## BaCF$_2$O$_3$Zn (space group P6$_3$/m)
r2SCAN's bands fitted to HSE06's (with spin-orbit coupling) results
bandgap of the input band structure (HSE06 with SOC): 7.14 eV

## Ag$_2$GaInO$_4$ (space group P$\bar{3}$m1)
r2SCAN's bands fitted to HSE06's (with spin-orbit coupling) results
bandgap of the input band structure (HSE06 with SOC): 1.74 eV

## Ga4Se3S (space group P63mc)
r2SCAN's bands fitted to HSE06's (with spin-orbit coupling) results
bandgap of the input band structure (HSE06 with SOC): 1.95 eV

## Mg$_3$O$_4$Zn (space group Pmn2$_1$)
r2SCAN's bands fitted to HSE06's (with spin-orbit coupling) results
bandgap of the input band structure (HSE06 with SOC): 4.52 eV